Formula & Symmetry & System & Functional & Remark & Result \\
\hline
clean InAs(001) beta2(2x4) & - & neutral Ga atom on In's site, surface cell area 2.96 nm² & rev-vdW-DF2//r2SCAN+rVV10 & r2SCAN+rVV10 missed its lab check & segregation energy from the sixth atomic layer to the second atomic layer (a fourfold site), negative if favourable 0.16 eV; energy of segregation from the sixth to the second atomic layer at a threefold site, negative when favourable 0.10 eV; E$_{seg}$(6→4), negative = favourable -0.02 eV \\
low-cristobalite SiO$_{2}$(101) with 4.9 F per nm² & - & ligand transfer F* + HBr → Br* + HF, which hands Br to a top Si atom (originally bonded to 3 O and 1 F), surface unit cell of 1.63 nm² & HSE06-D3(BJ)//r2SCAN+rVV10 & r2SCAN+rVV10 missed its lab check on barriers & activation energy from the adsorbed state 1.85 eV; transition-state energy relative to the separated reactants 1.60 eV; E$_{TS}$ − E$_{products}$(ads) 1.30 eV; overall activation energy with desorption included, taken as the largest climb from any state to a later one 1.85 eV \\
amorphous ternary oxide containing indium and gallium in a mole ratio of 1 to 5 & - & Ga atom (bonded to 4 O; to 5 O without the defect; 2.20 Å from the defect) at an O vacancy holding one H (charge +1; as H on metal; the missing O was bonded to 4 Ga; nearest metals Ga at 1.9 Å, Ga at 2.2 Å, Ga at 2.3 Å, Ga at 2.5 Å and Ga at 3.3 Å) & DFT (r2SCAN) & such values missed their lab check; a learned potential made the glass & ⁷¹Ga C_Q 16.1 MHz; η (EFG) 0.34 \\
ferroelectric orthorhombic (Pca2_1) Hf$_{0.5}$Zr$_{0.5}$O$_{2}$(111) sandwiched between short-circuited Ir(111) electrodes & - & 6 cation planes thick, ordered alloy, fcc Ir strained to fit the film, abrupt single-domain model, polarization counted from cubic fluorite, with 1/2 O removed for each outermost cation at its top interface, polarized away from the top interface, at the interface that the polarization points toward & r2SCAN+rVV10 & not checked against measurements & interfacial separation (outermost film cations to first electrode plane) 2.76 angstrom; rumpling of the electrode's first atomic plane 0.18 angstrom; Bader charge per unit area of the electrode half nearer the interface -1.37 e/nm²; average net Bader charge of the outermost O in the film -1.24 e; z(outermost O) − z(outermost cations) in the film (z pointing outward) 0.77 angstrom \\
BP (F-43m) with Si on 1.56% of the P sites (6.7×10²⁰ cm⁻³) & - & periodic array of neutral dopants, at the undoped r2SCAN lattice, site symmetry -43m & DFT (r2SCAN) & not checked against measurements & avg. NN bond length at the Si atom 2.009 angstrom; distance of Si from the ideal lattice position 0.00 angstrom; mean NN distance d$_{NN}$ of the replaced atom (undoped host) 1.964 angstrom \\
AlEt3 adsorbed on bare β-Si3N4(0001) & - & coverage 0.67 per nm², reacted: split into Al (on N) and 3 × C2H5 (on Si), 3 Al-C bonds opened & r2SCAN+rVV10 & not checked against measurements; counts from the monomer, though the vapour can be largely dimers; the surface is metastable, as it has a lower form; other products may be lower & reactive adsorption energy from the gas (negative if exothermic) -8.29 eV \\
InGaZnO$_{4}$ & #10 & $\mathrm{N_{O}}$-$\mathrm{N_{O}}$ pair, Ga and Zn ordered in rows, charge +1, spin 1/2, on the O site with 2 Ga and 2 Zn at a mean 1.99 Å and the O site with 2 Ga and 2 Zn at a mean 1.99 Å, about C2h symmetry, nucleus: Ga with 5 O at 1.88 to 2.16 Å, 3.55 Å from the atom with the most spin, mean of 4 alike & hybrid DFT (HSE06) & the isotropic part lacks core polarization & gallium-69 hyperfine parameter along the principal axis of weakest coupling -2.33 MHz; ⁶⁹Ga A-tensor eigenvalue of intermediate magnitude -3.26 MHz; ⁶⁹Ga A-tensor eigenvalue of largest magnitude -3.39 MHz \\
ferroelectric orthorhombic HfO$_{2}$ & - & $\mathrm{O_{i}}$, total magnetization (μB): 1 for q = -1, 0 for q = -2 & DD-r2SCAN + one-dimensional multiphonon theory with HSE06 coupling & one charge is never the lowest (negative U); from an extrapolated curve; near or past the s-wave limit, so it only shows fast capture; depends on where the coupling is taken; such values missed their lab check badly, and real capture can be far faster & direct multiphonon hole capture cross-section at 300 K, charge state -2 1.1e-14 cm² \\